Calculations on RbN4Br in I4/mmm with r2SCAN+rVV10 yield a cell volume per atom of 25.3 Å³/atom.